Simulation summary

Al-substituted BaZrO$_{3}$ perovskite (2 Al replacing Zr, 1 O vacancy, 8-f.u. cell), most favourable arrangement found, vanishing stress tensor, Amm2, pseudocubic setting with a ≤ b ≤ c by PBEsol on r²SCAN+rVV10 geometries (remark: this method missed its lab check; its symmetry isn't settled) => a-axis high-frequency permittivity ε$_{∞}$ 4.72, ε$_{∞}$ (E ∥ b) 4.72, clamped-ion dielectric constant in the c direction 4.74
anatase-type TiO$_{2}$ with 4 substitutional Sb and 1 vacancy, all on the Ti sublattice, per 16-formula-unit cell, lowest-energy configuration found, zero stress, space group P1, axes of the ideal anatase cell with a ≤ b by DFT-PBEsol (remark: the same calculation in PBEsol on the r2SCAN+rVV10 structure missed its lab check) => a-axis high-frequency permittivity ε$_{∞}$ 5.64, ε$_{∞}$ (E ∥ b) 5.58, clamped-ion dielectric constant in the c direction 5.43
W-substituted BaZrO$_{3}$ perovskite (1 W replacing Zr, 1 Ba vacancy, 8-f.u. cell), lowest-energy configuration found, zero stress, space group R3m, pseudocubic axes with a ≤ b ≤ c by DFT (LDA) (remark: the same calculation in PBEsol on the r2SCAN+rVV10 structure missed its lab check) => a-axis high-frequency permittivity ε$_{∞}$ 5.00, ε$_{∞}$ (E ∥ b) 5.00, clamped-ion dielectric constant in the c direction 5.00
anatase TiO$_{2}$ co-doped with 1 P on Ti and 1 N on O sites per 16 formula units, lowest-energy configuration found, zero stress, space group P1, axes of the ideal anatase cell with a ≤ b by DFT-PBEsol (remark: the same calculation in PBEsol on the r2SCAN+rVV10 structure missed its lab check) => a-axis high-frequency permittivity ε$_{∞}$ 6.70, ε$_{∞}$ (E ∥ b) 6.32, clamped-ion dielectric constant in the c direction 6.06
8-formula-unit BaTiO$_{3}$ perovskite supercell with 1 Bi substituted for Ba and 1 Sc for Ti, one stress-free SQS supercell, R3m symmetry, a$_{pc}$ ≤ b$_{pc}$ ≤ c$_{pc}$ by PBEsol on r²SCAN+rVV10 geometries (remark: this method missed its lab check) => a-axis high-frequency permittivity ε$_{∞}$ 5.79, ε$_{∞}$ (E ∥ b) 5.79, clamped-ion dielectric constant in the c direction 5.79
anatase TiO2 with 1 Mg for Ti and 1 W for Ti in 16 formula units, lowest arrangement found, stress-free, space group Pmm2, the ideal anatase cell's axes a ≤ b by DFT (LDA) (remark: the same calculation in PBEsol on the r2SCAN+rVV10 structure missed its lab check) => a-axis high-frequency permittivity ε$_{∞}$ 6.59, ε$_{∞}$ (E ∥ b) 6.51, clamped-ion dielectric constant in the c direction 5.94
KTaO$_{3}$ with the perovskite structure, (110) film at -2% biaxial strain, space group Cmmm, pseudocubic axes a ≤ b by DFT (LDA) (remark: the same calculation in PBEsol on the r2SCAN+rVV10 structure missed its lab check) => a-axis high-frequency permittivity ε$_{∞}$ 5.48, ε$_{∞}$ (E ∥ b) 5.48, clamped-ion dielectric constant in the c direction 5.41
rutile-structured TiO$_{2}$ with P-for-Ti substitutions and Ti vacancies (4 and 1, respectively, per 16 f.u.), lowest-energy config. found, stress = 0, SG P1, ideal rutile axes, a ≤ b by DFT (LDA) (remark: the same calculation in PBEsol on the r2SCAN+rVV10 structure missed its lab check; the rutile cell can't hold a distortion that may lower it) => a-axis high-frequency permittivity ε$_{∞}$ 5.06, ε$_{∞}$ (E ∥ b) 5.16, clamped-ion dielectric constant in the c direction 5.76
NaCl-type MgO–ZnO superlattice with (111) orientation, repeat unit of 3 + 1 cation layers, cell fully relaxed in R$\bar{3}$m, pseudocubic a, b, c from shortest to longest by PBEsol on r²SCAN+rVV10 geometries (remark: this method missed its lab check) => a-axis high-frequency permittivity ε$_{∞}$ 3.56, ε$_{∞}$ (E ∥ b) 3.56, clamped-ion dielectric constant in the c direction 3.56
Ruddlesden–Popper (RP) compound Sr$_{4}$Hf$_{3}$O$_{10}$, (001) epilayer, biaxial strain +2%, SG P21/c, ideal R-P axes, a ≤ b by PBEsol on r²SCAN+rVV10 geometries (remark: this method missed its lab check; the Ruddlesden-Popper cell can't hold tilts that may lower it) => a-axis high-frequency permittivity ε$_{∞}$ 4.27, ε$_{∞}$ (E ∥ b) 4.27, clamped-ion dielectric constant in the c direction 4.24
8-formula-unit SrTiO$_{3}$ perovskite supercell with 6 Nd substituted for Sr and 6 Al for Ti, one quasi-random cell, stress-free, space group Amm2, pseudocubic axes a ≤ b ≤ c by DFT (LDA) (remark: the same calculation in PBEsol on the r2SCAN+rVV10 structure missed its lab check) => a-axis high-frequency permittivity ε$_{∞}$ 4.89, ε$_{∞}$ (E ∥ b) 4.88, clamped-ion dielectric constant in the c direction 4.88
PbTiO$_{3}$ with the perovskite structure, P1 film in (110) orientation, strained +2% along both in-plane directions, a ≤ b in the pseudocubic basis by DFT-PBEsol (remark: the same calculation in PBEsol on the r2SCAN+rVV10 structure missed its lab check) => a-axis high-frequency permittivity ε$_{∞}$ 7.24, ε$_{∞}$ (E ∥ b) 6.76, clamped-ion dielectric constant in the c direction 6.89